Calculated properties

| Formula | Symmetry | Theory | Debye temperature from elastic constants [K] |
|---|---|---|---|
| ordered Ge₀.₁₂₅Si₀.₈₇₅ | I-42m, no. 121 | GFN1-xTB (tight binding) | 498.5 |
| B2 MgAu | Pm-3m, no. 221 | GGA-PBE | 220.6 |
| ZrMoC₂ | P4/mmm, no. 123 | GGA-PBEsol | 725.4 |
| ordered Ga₀.₅Al₀.₅Sb | R3m, no. 160 | GGA-PBEsol | 266.6 |
| ordered Ga₀.₅Al₀.₅P | P3m1, no. 156 | revPBE | 462.4 |
| CdZn₂S₃ | P3m1, no. 156 | GGA-PBE | 292.8 |
| ordered AlAs₀.₅Sb₀.₅ | P3m1, no. 156 | revPBE | 318.7 |
| InGa₂Al₂P₅ | Cm, no. 8 | GFN1-xTB (tight binding) | 383.2 |